Calculated properties

## HfO$_2$ in Pca2$_1$, #29, Mg-on-Hf substitution paired with a Ta-on-Hf substitution, charge -2, spin 1/2, about C1 symmetry, nucleus: Ta with 7 O at 1.94 to 2.40 Å, part of the defect and with the most spin
DD-PBE0 on HSE06 geometries results
remark: transition-metal guests' couplings missed their lab check; much of the isotropic part may be the PAW potential's error; the PAW potential made test molecules' isotropic parts too large; the electron may be partly the host's own; the orbital term is left out, and may be large; the isotropic part lacks core polarization
isotropic ¹⁸¹Ta hyperfine coupling a: -509 MHz